Simulation summary

Crystal, Space group, Case, Method, Remark, Result
Ta₂S₃, P6₃22, "Nb(Ta) (site 1 of 3), 1 in every 24 substituted", PET-OMat-S (machine-learned potential), -, substitution energy -0.12 eV
Mn₂Co₄Ga₂C, I4/mmm, "(101) surface, 16.8 Å thick film", HSE06, doubtful, work function 4.48 eV